Computed values

PBEsol run on ScAlGe (I4/mmm) finished: volume = 18 Å3/atom
PBEsol run on LaAlSe₂ (Pmn2₁) (remark: doubtful) finished: electron effective mass = 0.68 m₀
r2SCAN+rVV10 run on ordered InP₀.₆As₀.₄ (R3m) (remark: doubtful: it includes the strain energy of another functional's geometry) finished: enthalpy of formation = -0.3 eV per atom
N12 run on Hg6Se4TeS (Cm) finished: volume = 30 Å3/atom